CuZn3O4 (P3m1) / DFT (PBE) / net spin moment 0.00 Bohr magnetons per atom
Sr2ZrRuO6 (P4/mmm) / LAK (remark: not the ground state; doubtful) / net spin moment 0.21 Bohr magnetons per atom
MoPtSe4 (Cmmm) / vdW-DF / net spin moment 0.12 Bohr magnetons per atom
CoCu2Al3 (P4/mmm) / DFT (PBEsol) / net spin moment 0.07 Bohr magnetons per atom
InTiF4 (P-43m) / r2SCAN meta-GGA / net spin moment 0.17 Bohr magnetons per atom
Ce2YScO6 (P3m1) / r2SCAN meta-GGA / net spin moment 0.20 Bohr magnetons per atom
TaTi2Co8Ni (Pmm2) / DFT (PBE) / net spin moment 0.51 Bohr magnetons per atom
PdFe (C2/m), on the lattice of NiFe / DFT (PBEsol) / net spin moment 1.44 Bohr magnetons per atom; vs experimental value: unstrained PdFe (disordered fcc, Fm-3m): saturation moment per atom = 1.5 μB (298 K, atomically disordered)
YNi4Ga8 (I4/mmm) / DFT (PBE) / net spin moment 0.00 Bohr magnetons per atom
rock salt vanadium monoxide (Fm-3m), lattice parameters set to VN values / DFT (PBEsol) / net spin moment 0.00 Bohr magnetons per atom
Fe5Co3 (Cmmm) / DFT (PBE) / net spin moment 2.25 Bohr magnetons per atom
CaNdZnTaO6 (F-43m), lattice parameters set to SrNdZnTaO6 values / LAK / net spin moment 0.32 Bohr magnetons per atom
lead iron tantalate (Fm-3m), spins antiparallel between neighbouring (001) planes / r2SCAN meta-GGA / net spin moment 0.00 Bohr magnetons per atom
gamma-nickel orthosilicate, in the ferromagnetic phase / DFT-LDA / net spin moment 0.57 Bohr magnetons per atom
VSnSe4 (P-3m1) / r2SCAN meta-GGA / net spin moment 0.18 Bohr magnetons per atom
Au2MnSnS4 (I-42m) / DFT (PBEsol) / net spin moment 0.57 Bohr magnetons per atom